HfO2/SiO2 (IL)/Si(110), O atom (bonded to 1 Si at 1.62 Å and 1 Hf at 2.06 Å with an angle of 137°; 2.1 Å from the defect's centre; 0.3 Å into the amorphous HfO2 from the SiO2/HfO2 interface nearest the channel's upper face) at an O vacancy (charge +2; 0.9 Å into the amorphous HfO2 from the SiO2/HfO2 interface nearest the channel's upper face) in a stack | HSE06 ΔSCF (remark: atoms' shifts narrowly missed their lab check; one small model of the interface; includes a wider rearrangement of the stack; includes this model's interface dipole) | O 1s XPS peak shift on the binding-energy scale, measured from the mean position inside the defect-free amorphous SiO2 covering the top of the channel: -0.74 eV
TiN in Fm-3m, ordered Nb-for-Ti substitution (1 per 8 Ti sites), neutral Ti7NbN8 cell of symmetry Fm-3m, in tension along [100], other stresses relaxed | r²SCAN | length of the most stretched Ti–N bond at 12.5% tensile strain: 2.399 Å | length of the most stretched Ti–N bond at 13.6% tensile strain: 2.429 Å | length of the most stretched Ti–N bond at 15% tensile strain: 2.464 Å | length of the most stretched Ti–N bond at 17.5% tensile strain: 2.532 Å
baddeleyite-type HfO2, defect pair of tin on the hafnium site and magnesium on the hafnium site, ground-state structure at each charge state q | HSE06 (remark: not checked against measurements) | lowest principal value of the elastic dipole tensor for q = -2, EF = E_VBM (positive = expansive): -4.7 eV | intermediate principal value of the force dipole tensor (elastic dipole, positive for dilation of the crystal) in the -2 charge state, EF at the valence band top: 0.3 eV | largest principal elastic dipole component, q = -2, Fermi level referenced to and set at the VBM (positive sign for lattice dilation): 8.7 eV
bare InAs(110), reaction GaCH3(g) → GaCH3* (adsorption of a growth species), 1.57 nm² supercell | ωB97M-V//r2SCAN+rVV10 (remark: not checked against measurements) | E_ads (negative for exothermic adsorption): -1.37 eV
bare Rh(111), ordered monolayer of the phosphonic acid C6H6F9O3P (R-PO(OH)2 → RPO3H* + ½ H2, R = 1H,1H,2H,2H-perfluorohexyl), 2.68 molecules per nm², 1 per cell | optB88-vdW on rev-vdW-DF2 geometries (remark: not checked against measurements; noisy by about 0.05 eV) | work function of the bare surface: 5.46 eV
zinc blende GaP in F-43m, arsenic on the gallium site, spin-polarized, total moment 0 μB at charge state +2 and 1 μB at charge state +1 | DD-r2SCAN (remark: the same atoms are lower as another defect; such values missed their lab check) | energy released on relaxing charge state +2 from the equilibrium geometry of charge state +1 to its own: 0.24 eV | Huang–Rhys S of the final charge state +2 after a vertical transition at the geometry of charge state +1: 7.6 | ħω_eff, charge state q = +2, along the +2/+1 configuration coordinate: 30 meV | energy released on relaxing charge state +1 from the equilibrium geometry of charge state +2 to its own: 0.25 eV | Huang–Rhys S of the final charge state +1 after a vertical transition at the geometry of charge state +2: 8.1 | ħω_eff, charge state q = +1, along the +2/+1 configuration coordinate: 30 meV
decomposition of surface-bound CH3CH2OH to surface-bound CH2CH2OH and H on Ir(111) with 2.9 coadsorbed PF3 per nm², supercell area of 1.03 nm² | rev-vdW-DF2 (remark: this method missed its lab check on clean surfaces' barriers) | reaction barrier measured from the adsorbed reactant: 0.64 eV | transition-state energy relative to the separately adsorbed products: 0.79 eV | ΔΔE_TS (covered − clean, each vs. gas phase): -0.04 eV
Ni(tmeda)Cl2 adsorbed on Al/Ni-terminated NiAl(110) precovered with 21.9 Ni per nm², 1.64 nm² cell, tmeda: tetramethylethylenediamine | rev-vdW-DF2 (remark: the program warned about an electronic state; an adsorbed state may be short-lived) | shortest nickel-nickel bond from adsorbate to surface: 2.70 Å | d_min(Cl–Ni), adsorbate Cl to surface Ni: 2.17 Å | longest nickel-nitrogen bond length in the adsorbate: 2.08 Å | longest carbon-nitrogen bond length in the adsorbate: 1.49 Å | C–C bond length in the adsorbate: 1.51 Å | longest nickel-chlorine bond length in the adsorbate: 2.27 Å
diamond-cubic Ge in Fd-3m, defect pair of the fluorine interstitial and antimony on a lattice site, ground-state structure at each charge state q | r²SCAN | P_min (q = 0), lowest principal value of the elastic dipole tensor Pij (P > 0 for expansion): 7.6 eV | second-largest principal component of the elastic dipole tensor for charge state 0 (positive if the defect expands the lattice): 7.9 eV | largest eigenvalue of the defect force-dipole tensor at charge 0 (positive when the defect expands the lattice): 7.9 eV
GeS2 in the amorphous state, reaction Ge-S + HCl → Ge-Cl + H-S of one molecule with one Ge-S bond, before any molecule comes, for a single 2.14 Å bond picked because its product lies low, with 3 S on the attacked Ge and 2 Ge on the leaving S at 104° to the bond | r2SCAN+rVV10 (remark: a learned potential made the glass) | atoms-in-molecules (AIM) charge on the Ge undergoing attack: 1.31 e | q_Bader(leaving S): -0.64 e
ligand exchange in water ([Pt(C2H3O2)(H2O)3]⁺ + C2H3O2⁻ ⇄ [Pt(C2H3O2)2(H2O)2] + H2O), ligand, in any protonation state: acetate | PBE0-D3(BJ)/SMD//B3LYP-D4 with 12 explicit outer waters (remark: the same calculation in ωB97M-V/SMD missed its lab check; the method's mean absolute error on like measurements is 3.3 log units) | log10 of the stability constant at 25 °C: 3.3
Sr4Hf3O10 in the Ruddlesden-Popper structure, (001)-oriented film under -2% biaxial strain, space group P21/c, axes of the ideal Ruddlesden-Popper cell with a ≤ b | LDA (remark: not checked against measurements; the Ruddlesden-Popper cell can't hold tilts that may lower it) | a: 3.963 Å | b: 3.963 Å | unit cell parameter c: 29.351 Å | V_cell/Z: 230.46 Å3 | average M–X–M angle between connected octahedra: 156.8 degrees | maximum angular distortion of the unit cell from 90°: 0.3 degrees
AlN(0001), with NH2 on three in four of the top Al atoms and NH3 on the rest, then modified (NH2 replaced by F: 1.0 per nm²), recoil ejection of AlF from the surface, 15.69 eV recoil of AlF as a whole along the outward surface normal, 3 Al-N bonds to the surface, Al 2.52 Å below the highest atom, 1.00 nm² cell, 0 K, single trajectory, departing fragment = kicked atoms plus any ligands still attached, minus any atoms that broke away | r2SCAN molecular dynamics (remark: may be off, as the trajectory didn't conserve energy well) | kinetic energy of the departing fragment along the surface normal at t = 6.7 fs: 13.99 eV | kinetic energy of the departing fragment along the surface normal at t = 13.72 fs: 10.46 eV | kinetic energy of the departing fragment along the surface normal at t = 21.63 fs: 6.87 eV | kinetic energy of the departing fragment along the surface normal at t = 33.61 fs: 3.37 eV | kinetic energy of the departing fragment along the surface normal at t = 48.61 fs: 2.06 eV | kinetic energy of the departing fragment along the surface normal at t = 66.61 fs: 1.41 eV
amorphous WO3, reaction W-O + H2S → W-SH + H-O of one molecule with one W-O bond, at one 2.02 Å bond picked as typical, with the attacked W bonded to 5 O, and the leaving O to 2 W at an angle of 170° to the bond | PBE0-D3(BJ) on r2SCAN+rVV10 geometries (remark: a learned potential made the glass; its cells are open ones, with large voids) | calculated gamma-point energy gap of the simulation cell before exposure to the molecule: 4.34 eV | calculated Γ-point electronic gap of the cell in the initial state (molecule in place, not yet reacted): 3.74 eV
the reaction MoO2(acac)2* → MoO2(CH3C(O)CHC(CH2)O)(acac)* + H* on Mo(321) precovered with 5.4 CH3 per nm², 1.67 nm² cell, acac: acetylacetonate | RPBE//rev-vdW-DF2 (remark: a stray imaginary mode, so a lower structure may lie near; the layer rearranges into a higher form than its reference, and a lower one may exist; the search may have missed a lower arrangement of the layer; the clean surface was searched harder than the layer; it binds differently on the clean surface) | ΔΔE_TS (covered − clean, each vs. gas phase): 3.77 eV
reaction EtCpH* → (EtCp)* + H* on Al-terminated Ni2Al3(10-11), EtCpH: 1-ethylcyclopentadiene | optB88-vdW//rev-vdW-DF2 (remark: the same calculation in rev-vdW-DF2 missed its lab check) | reaction barrier measured from the adsorbed reactant: 0.56 eV | transition-state energy relative to the gas-phase reactant: -1.48 eV